| formula | symmetry | system | theory | remark | result |
|---|---|---|---|---|---|
| tetragonal rutile SnO2 | - | Sn-site Y (Y_Sn), charge -1 | r2SCAN meta-GGA | - | Y-O bond length (2 nearest O atoms) 2.18 Å; Y–O stretching force constant for the 2 nearest O neighbors 6.7 eV/Å²; interatomic distance r(Y–O) to the 3rd through 6th closest O atoms 2.22 Å; Y–O stretching force constant for the 3rd to 6th nearest O atoms 5.7 eV/Å² |
| rutile GeO2 | P42/mnm, no. 136 | Ge-site Y (Y_Ge), charge -1 | DFT (PBEsol) | - | Y-O bond length (2 nearest O atoms) 2.11 Å; interatomic distance r(Y–O) to the 3rd through 6th closest O atoms 2.13 Å |
| bixbyite In2O3 | - | In-site Y (Y_In), C2-symmetric In site, neutral | r2SCAN meta-GGA | - | Y-O bond length (2 nearest O atoms) 2.20 Å; Y–O stretching force constant for the 2 nearest O neighbors 6.0 eV/Å²; interatomic distance r(Y–O) to the 3rd through 4th closest O atoms 2.25 Å; Y–O stretching force constant for the 3rd to 4th nearest O atoms 4.7 eV/Å²; 5th to 6th shortest Y–O interatomic distance 2.30 Å; Y–O stretching force constant for the 5th to 6th nearest O atoms 3.4 eV/Å² |
| α-Ga2O3 | R-3c, no. 167 | Ga-site Y (Y_Ga), neutral | HSE06 hybrid DFT | - | Y-O bond length (3 nearest O atoms) 2.10 Å; Y–O stretching force constant for the 3 nearest O neighbors 11.1 eV/Å²; 4th to 6th shortest Y–O interatomic distance 2.28 Å; Y–O stretching force constant for the 4th to 6th nearest O atoms 3.7 eV/Å² |
| rock salt MgO | - | Mg-site Y (Y_Mg), charge +1 | DFT (PBEsol) | - | Y-O bond length (6 nearest O atoms) 2.18 Å; Y–O stretching force constant for the 6 nearest O neighbors 6.3 eV/Å² |
| monoclinic HfO2 | P21/c, no. 14 | Hf-site Y (Y_Hf), charge -1 | DFT (PBEsol) | - | distance between Y and its nearest O neighbour 2.15 Å; Y–O stretching force constant for the nearest O atom 6.7 eV/Å²; separation of yttrium from its 2nd nearest neighbouring oxygen atom 2.15 Å; k_stretch(Y–O) for the 2nd closest O atom to Y 6.2 eV/Å²; Y–O distance (3rd nearest O atom) 2.22 Å; Y–O bond-stretching force constant k (3rd closest O atom) 4.9 eV/Å² |
| ZnInGaO4 | R3m | Y on Zn's site, ordered model, charge +1 | HSE06 hybrid DFT | its small supercell probably lowers the symmetry | distance between Y and its nearest O neighbour 2.12 Å; Y–O stretching force constant for the nearest O atom 10.2 eV/Å²; Y–O distance (2nd to 4th nearest O atoms) 2.13 Å; bond-stretching force constant between yttrium and each of its 2nd to 4th closest oxygen atoms 9.7 eV/Å²; Y–O distance (5th nearest O atom) 2.40 Å; spring constant along the line from yttrium to the 5th closest oxygen atom 1.5 eV/Å² |